Within r2SCAN, an O atom (bonded to 2 Ga and 1 Zn; 3.46 Å from the defect) at interstitial H (charge +1; as a hydroxyl; nearest metals Ga at 2.4 Å, In at 2.7 Å, Ga at 2.8 Å, Zn at 2.9 Å and Ga at 2.9 Å) in low-density non-crystalline InGaZnO4 (mass density 5.53 g/cm³) (remark: not checked against measurements; a learned potential made the glass; without the cell's charged background, about 0.2 eV higher per unit of positive charge; with the core hole its sign may differ) is found to have an initial-state O 1s binding-energy shift (relative to its element's mean in the defect-free film) of 0.37 eV and an initial-state O 1s binding-energy shift (relative to the same atom without the defect) of 0.07 eV.